Calculated properties

We ran r2SCAN+rVV10 on a surface Mo atom (bonded to H and 10 Mo; level with the adsorbate-free surface's top heavy atom; one of 4 alike) beside reacted SiH3(NMe2) (split into C2H6NSi (on Mo) and 3 × H (on Mo)) on adsorbate-free Mo(110) (adsorbate coverage of 0.89 per nm²) (remark: other products may be lower) and found that its d(Mo–H) is 1.98 Å, its d_min(Mo–Mo) is 2.66 Å and its upper end of the Mo–Mo bond-length range is 3.16 Å.